Computed values

compound  system  functional  remark  result
amorphous In-Ga-Zn oxide (In:Ga:Zn = 1:1:2)  Zn atom (bonded to 4 O; 3.06 Å from the defect) at interstitial H (charge -1; as H on metal; nearest metals Zn at 1.7 Å, In at 2.0 Å, In at 2.8 Å, Zn at 3.1 Å and Ga at 3.4 Å)  LAK on r²SCAN geometries  such values missed their lab check; a learned potential made the glass; usually not the lowest form at this charge  quadrupole coupling C_Q of ⁶⁷Zn 31.7 MHz
amorphous In-Zn oxide (In:Zn = 1:1)  Zn atom (bonded to 4 O; 2.47 Å from the defect) at interstitial H (charge +1; as a hydroxyl; nearest metals Zn at 2.5 Å, Zn at 2.5 Å, In at 2.6 Å, Zn at 2.9 Å and Zn at 2.9 Å)  LAK on r²SCAN geometries  such values missed their lab check; a learned potential made the glass  quadrupole coupling C_Q of ⁶⁷Zn -25.9 MHz
amorphous InZnO_x (In/Zn = 1/2)  Zn atom (neighbours O at 1.94, 2.03, 2.08, 2.11 and 2.16 Å; nearest metal Zn at 2.68 Å; 2.79 Å from the defect) at interstitial H (charge +1; as a hydroxyl; nearest metals Zn at 2.2 Å, In at 2.5 Å, In at 2.7 Å, Zn at 2.8 Å and Zn at 2.9 Å)  LAK on r²SCAN geometries  such values missed their lab check; a learned potential made the glass  quadrupole coupling C_Q of ⁶⁷Zn -14.3 MHz; field-gradient asymmetry η 0.78
amorphous InZnO_x (In/Zn = 5/1)  Zn atom (bonded to 4 O at 1.95 to 2.02 Å), no defects, quench #5  r²SCAN  such values missed their lab check; a learned potential made the glass  quadrupole coupling C_Q of ⁶⁷Zn 26.2 MHz; field-gradient asymmetry η 0.53
amorphous GaZnO_x (Ga/Zn = 1/2)  Zn atom (bonded to 4 O; 3.45 Å from the defect) at an O vacancy holding two H (charge +2; as one H on metal and a hydroxyl; the missing O was bonded to 4 Zn; nearest metals Zn at 1.8 Å, Zn at 1.9 Å, Zn at 2.1 Å, Zn at 2.4 Å and Zn at 3.4 Å)  HSE06 on r²SCAN geometries  such values missed their lab check; a learned potential made the glass  quadrupole coupling C_Q of ⁶⁷Zn 32.5 MHz
amorphous GaZnO_x (Ga/Zn = 5/1)  Zn atom (neighbours O at 1.95, 1.96 and 1.97 Å; H at 1.70 Å; nearest metal Ga at 2.96 Å; 1.7 Å from the defect) at interstitial H (charge -1; as H on metal; nearest metals Zn at 1.7 Å, Ga at 1.7 Å, Ga at 2.6 Å, Ga at 2.6 Å and Ga at 3.3 Å)  HSE06 on r²SCAN geometries  such values missed their lab check; a learned potential made the glass; usually not the lowest form at this charge  quadrupole coupling C_Q of ⁶⁷Zn 25.6 MHz; field-gradient asymmetry η 0.40
amorphous GaZnO_x (Ga/Zn = 1/5)  Zn atom (bonded to 4 O; 3.98 Å from the defect) at interstitial H (charge -1; as H on metal; nearest metals Zn at 1.5 Å, Zn at 2.0 Å, Zn at 2.7 Å, Zn at 2.8 Å and Zn at 3.0 Å)  HSE06 on r²SCAN geometries  such values missed their lab check; a learned potential made the glass; usually not the lowest form at this charge  quadrupole coupling C_Q of ⁶⁷Zn 24.2 MHz
a-InGaZnO (In:Ga:Zn = 1:3:6)  Zn atom (bonded to 4 O; 3.97 Å from the defect) at interstitial H (charge +1; as a hydroxyl; nearest metals Zn at 2.3 Å, Ga at 2.5 Å, Ga at 2.6 Å, Zn at 2.7 Å and Ga at 3.1 Å)  HSE06 on r²SCAN geometries  such values missed their lab check; a learned potential made the glass  quadrupole coupling C_Q of ⁶⁷Zn 22.8 MHz
amorphous In-Ga-Zn oxide (In:Ga:Zn = 2:1:3)  Zn atom (neighbours O at 1.98, 2.04, 2.05 and 2.07 Å; nearest metal Ga at 2.86 Å; 2.27 Å from the defect) at an O vacancy (charge +2; the missing O was bonded to 1 In, 1 Ga and 2 Zn; nearest metals Zn at 2.1 Å, Zn at 2.3 Å, In at 2.4 Å, Ga at 2.4 Å and Zn at 3.3 Å)  r²SCAN  such values missed their lab check; a learned potential made the glass  quadrupole coupling C_Q of ⁶⁷Zn 46.9 MHz; field-gradient asymmetry η 0.15
amorphous InZnO_x (In/Zn = 1/5)  Zn atom (bonded to 4 O at 1.93 to 2.06 Å) (the higher in coupling of 2 such), no defects, quench #4  r²SCAN  such values missed their lab check; a learned potential made the glass  quadrupole coupling C_Q of ⁶⁷Zn 17.4 MHz; field-gradient asymmetry η 0.40
amorphous GaZnO_x (Ga/Zn = 1/1)  Zn atom (with a share of the trapped electrons; neighbours O at 1.92, 2.05 and 2.29 Å; nearest metal Ga at 2.33 Å; 4.18 Å from the defect) at interstitial H (charge -1; as a hydroxyl; nearest metals Zn at 2.4 Å, Zn at 2.4 Å, Zn at 2.5 Å, Zn at 2.6 Å and Ga at 2.7 Å)  r²SCAN  such values missed their lab check; a learned potential made the glass; metals trap two of the electrons; includes a lasting rearrangement of the glass  quadrupole coupling C_Q of ⁶⁷Zn -29.2 MHz; field-gradient asymmetry η 0.81
a-InGaZnO (In:Ga:Zn = 1:1:4)  Zn atom (bonded to 4 O; 3.93 Å from the defect) at interstitial H (charge +1; as a hydroxyl; nearest metals Zn at 2.4 Å, Zn at 2.5 Å, Zn at 2.5 Å, Zn at 2.7 Å and In at 3.2 Å)  r²SCAN  such values missed their lab check; a learned potential made the glass  quadrupole coupling C_Q of ⁶⁷Zn 24.9 MHz; field-gradient asymmetry η 0.81
amorphous In-Zn oxide (In:Zn = 2:1)  Zn atom (bonded to 4 O; 3.67 Å from the defect) at an O vacancy holding one H (charge +1; as H on metal; the missing O was bonded to 1 In and 2 Zn; nearest metals Zn at 1.9 Å, In at 1.9 Å, Zn at 2.4 Å, In at 3.4 Å and In at 3.5 Å)  r²SCAN  such values missed their lab check; a learned potential made the glass  quadrupole coupling C_Q of ⁶⁷Zn 17.5 MHz; field-gradient asymmetry η 0.87
amorphous GaZnO_x (Ga/Zn = 2/1)  Zn atom (bonded to 5 O at 2.03 to 2.17 Å), no defects, quench #3  r²SCAN  such values missed their lab check; a learned potential made the glass  quadrupole coupling C_Q of ⁶⁷Zn 18.2 MHz; field-gradient asymmetry η 0.63
a-InGaZnO (In:Ga:Zn = 5:1:6)  Zn atom (bonded to 5 O at 1.95 to 2.24 Å), no defects, quench #5  r²SCAN  such values missed their lab check; a learned potential made the glass; the sign means little, as η is near 1  quadrupole coupling C_Q of ⁶⁷Zn 24.9 MHz; field-gradient asymmetry η 0.97
a-InGaZnO (In:Ga:Zn = 5:1:3)  Zn atom (bonded to 4 O; 3.31 Å from the defect) at an O vacancy holding two H (charge +2; as one H on metal and a hydroxyl; the missing O was bonded to 2 In and 2 Zn; nearest metals In at 1.9 Å, Zn at 2.1 Å, Zn at 2.2 Å, In at 2.6 Å and Zn at 3.7 Å)  HSE06 on r²SCAN geometries  such values missed their lab check; a learned potential made the glass; the sign means little, as η is near 1  quadrupole coupling C_Q of ⁶⁷Zn -23.2 MHz
a-InGaZnO (In:Ga:Zn = 2:1:2)  Zn atom (bonded to 4 O; 3.94 Å from the defect) at an O vacancy holding one H (charge -1; as H on metal; the missing O was bonded to 1 In, 1 Ga and 1 Zn; nearest metals Ga at 1.5 Å, Zn at 1.9 Å, In at 2.0 Å, Zn at 3.4 Å and Zn at 3.7 Å)  HSE06 on r²SCAN geometries  such values missed their lab check; a learned potential made the glass; it may ionize in a larger cell; metals trap two of the electrons, and in HSE06 such forms are almost never as stable as charge +1  quadrupole coupling C_Q of ⁶⁷Zn -25.5 MHz
amorphous InZnO_x (In/Zn = 1/3)  Zn atom (neighbours O at 1.95, 1.98, 1.99 and 2.07 Å; nearest metal Zn at 2.81 Å; 2.43 Å from the defect) at interstitial H (charge +1; as a hydroxyl; nearest metals Zn at 2.4 Å, Zn at 2.4 Å, Zn at 2.6 Å, In at 2.6 Å and In at 2.9 Å)  LAK on r²SCAN geometries  such values missed their lab check; a learned potential made the glass; the sign means little, as η is near 1  quadrupole coupling C_Q of ⁶⁷Zn 24.5 MHz; field-gradient asymmetry η 0.87
a-InGaZnO (In:Ga:Zn = 2:3:1)  Zn atom (bonded to 5 O; 2.94 Å from the defect) at an O vacancy (charge 0; the missing O was bonded to 2 In and 2 Ga; nearest metals Ga at 1.6 Å, In at 1.8 Å, In at 2.5 Å, Ga at 2.8 Å and Zn at 2.9 Å)  HSE06 on r²SCAN geometries  such values missed their lab check; a learned potential made the glass  quadrupole coupling C_Q of ⁶⁷Zn -7.9 MHz
a-InGaZnO (In:Ga:Zn = 3:1:2)  Zn atom (bonded to 4 O; 3.59 Å from the defect) at interstitial H (charge -1; as a hydroxyl; nearest metals Ga at 2.6 Å, In at 2.7 Å, In at 2.7 Å, Zn at 2.8 Å and Zn at 2.8 Å)  HSE06 on r²SCAN geometries  such values missed their lab check; a learned potential made the glass; metals trap two of the electrons, and in HSE06 such forms are almost never as stable as charge +1; includes a lasting rearrangement of the glass  quadrupole coupling C_Q of ⁶⁷Zn -21.0 MHz
amorphous In-Ga-Zn oxide (In:Ga:Zn = 3:1:1)  Zn atom (bonded to 4 O; 2.09 Å from the defect) at an O vacancy (charge +2; the missing O was bonded to 3 In and 1 Zn; nearest metals Zn at 2.1 Å, In at 2.3 Å, In at 2.4 Å, In at 2.6 Å and Ga at 3.8 Å)  r²SCAN  such values missed their lab check; a learned potential made the glass  quadrupole coupling C_Q of ⁶⁷Zn -28.1 MHz; field-gradient asymmetry η 0.61